orthorhombic Zn$_{2}$MgO$_{3}$ (space group Cmc2$_{1}$, #36), Cmc21 order with 56% unlike pairs / SevenNet-l3i5+D3(BJ) (machine-learned potential) / energy relative to the Cmc21 order with 33% unlike pairs -1.764 meV/atom